First-principles data

According to hybrid DFT (HSE06), CuAu-ordered CuInS2 [P-4m2] (+3% biaxial strain in the (110) plane, other dimensions held) has a computed minimum direct band gap of 1.023 eV, an E(ε) − E(0) of 16.34 meV atom⁻¹ and a direction-averaged in-plane stress σip (positive for tension) of 3.782 GPa. Measurements on unstrained CuInS2 (chalcopyrite, I-42d) find a band gap of 1.5 eV. At the hybrid DFT (HSE06) level, ordered Sr0.5Ca0.5Se0.5Te0.5 [No. 160] shows a computed minimum direct band gap of 3.297 eV. At the hybrid DFT (HSE06) level, the cesium silver rhodium chloride Cs2AgRhCl6 [No. 164] (-1% (10-10) biaxial strain) shows a computed minimum direct band gap of 2.542 eV. At the hybrid DFT (HSE06) level, the magnesium beryllium phosphide MgBe2P2 [No. 164] (same cell size and shape as MgBe2As2) shows a computed minimum direct band gap of 3.390 eV.